First-principles data

| Compound | Symmetry | System | Method | Remark | Result |
|---|---|---|---|---|---|
| rhombohedral perovskite cesium germanium bromide | - | after r2SCAN+rVV10 structural relaxation | B3LYP | - | computed band gap 2.04 eV |
| H4B2O4 | P21/c | - | BLYP | it relaxed far from the starting structure | lattice constant a 17.345 Å; lattice constant b 7.766 Å; lattice constant c 16.175 Å; cell angle β 153.50 degrees |